Computed values

Q: What does RPBE give for the Σ41 (910)[001] symmetric tilt grain boundary in bcc Mo (remark: not checked against measurements; may depend on the cell's size)?
A: The work of separation, W_sep is 4.66 J m-2.

Task: estimate the DFT (PBEsol) result for bcc-W(001)/O/bcc-W(001) with an interfacial O areal density of 14.9 nm⁻² (lower layer first, close-packed rows parallel) (remark: the same calculation in r2SCAN missed its lab check; an idealized interface).
Answer: lowest work of separation over all cuts 2.81 J m-2